DFT results

1. BaNiAuP (space group P4/nmm): PBEsol average DOS within approximately ±0.2 eV of the Fermi level 0.625 states/eV per atom, GH 30.20 GPa, VRH Young's modulus 79.77 GPa, elastic modulus C11 134.4 GPa, elastic modulus C12 46.82 GPa, elastic modulus C13 48.98 GPa
2. Nb₃MoAl₂C₂(112̄0) (space group P3m1), 4.6 Å slab: PBEsol average DOS within approximately ±0.2 eV of the Fermi level 0.559 states/eV per atom
3. Zr₅Ru₄Ni(101) (space group P4/mmm), 9.5 Å slab: HISS (remark: doubtful) average DOS within approximately ±0.2 eV of the Fermi level 0.465 states/eV per atom
4. FeHgO (space group C2/m): LDA+U average DOS within approximately ±0.2 eV of the Fermi level 0.287 states/eV per atom, spin polarization P close to the Fermi level 9.32 %, max. atomic spin moment ms 3.344 Bohr magnetons